Calculated properties

compound  case  theory  remark  result
fcc Cu Σ5(310)[001] STGB (Sb on a host site at the boundary)  0.20 nm² of GB area per Sb atom, stretched perpendicular to the GB plane at 0 K, in-plane lattice parameters fixed, bicrystal of 40 sites, 3.6 Å minimum width, GBs 12 Å apart, strain measured from the undoped bicrystal length, tension taken as positive  DFT (PBEsol)  -  normal stress at 18% elongation 14.6 GPa; normal stress at 18.75% elongation 14.6 GPa
bcc W Σ9(114)[1-10] symmetric tilt grain boundary containing interstitial C  0.21 nm² of GB area per C atom, stretched perpendicular to the GB plane at 0 K, in-plane lattice parameters fixed, bicrystal of 34 sites, 4.5 Å minimum width, GBs 13 Å apart, strain measured from the undoped bicrystal length, tension taken as positive  RPBE  -  normal stress at 15.75% elongation 37.9 GPa
a perfect crystal of bcc Mo  pulled normal to (111) at 0 K with the lateral lattice held and no shear, in its smallest cell, which allows no slip, tension positive  RPBE  -  normal stress at 32.25% elongation 40.2 GPa; normal stress at 33% elongation 40.2 GPa; normal stress at 36% elongation 39.9 GPa; normal stress at 39% elongation 39.8 GPa
Zr substituting for Al at the Σ9 (221)[1-10] symmetric tilt grain boundary in CsCl-type NiAl  one Zr atom per 0.25 nm² of boundary, pulled along its normal at 0 K with the lateral lattice held, 56-site bicrystal 4.0 Å across at its narrowest with boundaries 14 Å apart, strain counted from the clean bicrystal's length, tension positive  DFT (PBEsol)  a lower structure of the boundary may exist; not fully relaxed  normal stress at 25.5% elongation 13.9 GPa; normal stress at 27% elongation 13.6 GPa